HfSnS2Te2 [Cm], neutral V_Sn (next to 4 S and 2 Te), 36-atom cell / rev-vdW-DF2 (remark: doubtful: a reported test of magnetic order or of stability may not show what is said of it) / density of states within about 0.4 eV of the Fermi level: 0.159 states/eV per atom
SbAs3Se8 [Cm] / r2SCAN+D3(BJ) / hole mass (harmonic mean over directions): 0.268 m_e / energy of mixing from AsSe2 and SbSe2 in the C2/m structure: 7.471 meV/atom
B8P6SbAs [Amm2] / r2SCAN / volume: 12.6 Å³ per atom
Ag2Al [P4/nmm] / r2SCAN+rVV10 (remark: doubtful) / density of states within about 0.2 eV of the Fermi level: 0.288 states/eV per atom
RuRh2Pt [I4/mmm], Zn_Pt, 20% Zn / r2SCAN / density of states within about 0.4 eV of the Fermi level: 1.039 states/eV per atom
Pd5Se4 [P21/c], S substituting for Se (site 1 of 2), 1 in 16 / r2SCAN / density of states within about 0.4 eV of the Fermi level: 0.434 states/eV per atom
LaZn4(100) surface [Cmcm], 12.5 Å film / r2SCAN (remark: doubtful) / density of states within about 0.2 eV of the Fermi level: 0.595 states/eV per atom
Zr6Al2P(10-10) surface [P-62m], 6.5 Å film / PBEsol / work function: 3.76 eV
Ti6NbMoC4 [R3m], neutral V_C (next to 1 Mo, 1 Nb and 4 Ti), 24-atom cell / r2SCAN / density of states within about 0.4 eV of the Fermi level: 0.715 states/eV per atom
Ir8Cu [I4/mmm], (110) surface, 17.2 Å film / r2SCAN / work function: 5.64 eV
InAl2NP2 [I-4m2], C_N, 1 in 5 / mTASK / net spin moment of the cell: 1 μB / largest spin moment on one atom: 0.414 μB
Rb2Mn3S4 [Ibam], neutral V_S, 36-atom cell / HSE06 (remark: not the ground state) / computed widest gap near the Fermi level: 1.658 eV / computed gap between filled and empty levels: 1.658 eV / net spin moment of the cell: 60 μB / largest spin moment on one atom: 4.522 μB